HSE06 ΔSCF on r²SCAN geometries predicts that an In atom (neighbours O at 2.06, 2.09, 2.28, 2.37 and 2.39 Å; H at 1.91 Å; nearest metal Zn at 3.15 Å; 1.91 Å from the defect) at an O vacancy holding one H (charge +1; as H on metal; the missing O was bonded to 2 In and 1 Zn; nearest metals In at 2.1 Å, In at 2.1 Å, Zn at 2.7 Å, Zn at 3.6 Å and Zn at 3.6 Å) in a-InGaZnO4 at a low density of 5.53 g/cm³ (remark: not checked against measurements; a learned potential made the glass; without the cell's charged background, about 0.2 eV higher per unit of positive charge) has an In 3d core-level binding energy shift relative to the In average in the defect-free film of 0.19 eV.